Simulation summary

At the level of a mean-field microkinetic model on optB88-vdW//rev-vdW-DF2 (worse than guessing on published processes), thermal ALD of Mo3Si on Si-terminated Mo3Si(110) from MoCl4, then SiCl4, then H2 (doses: 10 Pa for 2 s then 100 Pa for 10 s then 100 Pa for 10 s, with 5 s purges) (remark: this model missed its lab check; a dose's limit may be the assumed depth at some temperatures) shows an atomic layer deposition window, upper temperature (scanned 50–400 °C) of 175 °C.
At the level of a mean-field microkinetic model on optB88-vdW//rev-vdW-DF2 (worse than guessing on published processes), thermal Rh ALD on Rh(211) using Rh(EtCp)(chd) and H2O (doses: 10 Pa for 2 s then 100 Pa for 10 s, with 5 s purges, chd: 1,3-cyclohexadiene) (remark: this model missed its lab check; every site acts as a step edge in the model; the precursor already loosens a ligand as it lands; the model has no sink for the precursor's carbon, so any that stays limits growth; no sign that the precursor is stable) shows an atomic layer deposition window, upper temperature (scanned 50–400 °C) of 400 °C.
According to a mean-field microkinetic model on RPBE//rev-vdW-DF2 (worse than guessing on published processes), thermal ALD of Ir on Ir(211) from Ir(EtCp)(chd), then H2O (doses: 10 Pa for 2 s then 100 Pa for 10 s, with 5 s purges, chd: 1,3-cyclohexadiene) (remark: this model missed its lab check; every site acts as a step edge in the model; the precursor already loosens a ligand as it lands; the model has no sink for the precursor's carbon, so any that stays limits growth; no sign that the precursor is stable; near this end, growth that counts as self-limited may still rise with the dose) has an atomic layer deposition window, upper temperature (scanned 50–400 °C) of 350 °C.
At the level of a mean-field microkinetic model on optB88-vdW//rev-vdW-DF2 (worse than guessing on published processes), thermal atomic layer deposition of MoSi2 from MoF6 followed by SiH4 and then H2 on the Mo/Si-terminated (110) surface of tetragonal MoSi2 (doses: 10 Pa for 2 s then 100 Pa for 10 s then 100 Pa for 10 s, with 5 s purges) (remark: this model missed its lab check; some by-products' volatility is assumed; saturation is unsure, as dense layers rebuild the surface; the window has gaps; a dose's limit may be the assumed depth at some temperatures) shows an atomic layer deposition window, upper temperature (scanned 50–400 °C) of 400 °C.